First-principles data

crystal	system	method	remark	quadrupole coupling eQVzz/h of ⁵⁹Co [MHz]
bixbyite In2O3	Co on the In site, charge +1, spin 1/2, on the In site with 6 O at a mean 2.18 Å, about S6 symmetry, nucleus: Co with 6 O at 1.94 Å, part of the defect and with the most spin	PBEsol on HSE06 geometries	not checked against measurements	101